Calculated properties

Calculations on a C atom (in C2H6Ga; bonded to 3 H and Ga; one of 2 alike) of reacted GaMe3 (split into C2H6Ga (on F and O) and CH3 (on Zn)) on wurtzite ZnO(10-10) fluorinated to 11.9 F/nm² (coverage 0.75 per nm²) with PBEsol ΔSCF on r2SCAN+rVV10 geometries (remark: its lab check passed, but had no case like this; the surface is metastable, as it has a lower form; other products may be lower) yield a C 1s core ionization energy (relative to the vacuum level of the surface with no adsorbate, calibrated using one experimental peak) of 289.77 eV. Calculations on a C atom (in C5H5MgO3; bonded to H, O and 2 C; one of 2 alike) of the adsorbed product of the step O-Mg(C5H5)* + O3 → O-Mg(C5H5O3)* (earlier: MgCp2 binds at O-H and loses Cp as CpH) on α-cristobalite SiO2(101) with 4.9 single silanols per nm² (coverage 0.61 per nm²) with PBEsol ΔSCF on r2SCAN+rVV10 geometries (remark: its lab check passed, but had no case like this; the product may have lower forms) yield a C 1s core ionization energy (relative to the vacuum level of the surface with no adsorbate, calibrated using one experimental peak) of 291.39 eV. Calculations on a surface C atom (bonded to 3 H, and to F of the adsorbate; 2.5 Å above the adsorbate-free surface's top heavy atom) beside reacted ClF3 (split into ClF (with no bond to the surface), CH3F (with CH3 from the slab, with no bond to the surface) and F (on Si)) on CH3/Si(111) (1 ML, atop) (coverage 0.87 per nm²) with HSE06 ΔSCF on r2SCAN+rVV10 geometries (remark: other products may be lower) yield a C 1s core ionization energy (relative to the vacuum level of the surface with no adsorbate, calibrated using one experimental peak) of 291.96 eV. With PBEsol ΔSCF on r2SCAN+rVV10 geometries, we obtain for a C atom (in C4H12NSi; bonded to 3 H and C; one of 2 alike) of the adsorbed product of the step O-H* + SiH2(NEt2)2 → O-SiH2(NEt2)* + HNEt2 on chlorinated α-Al2O3(0001), with 5.1 terminal Cl and 5.1 bridging OH per nm² (coverage 0.73 per nm²) (remark: its lab check passed, but had no case like this; the product may have lower forms) a C 1s core ionization energy (relative to the vacuum level of the surface with no adsorbate, calibrated using one experimental peak) of 290.54 eV.